- ZrNbMo2 (P2/m): vdW-DF-cx (remark: doubtful) average electron speed at the Fermi level 4.449 10⁵ m/s
- NdCrB₄ (Pbam): GGA-PBE volume 10.4 Å3/atom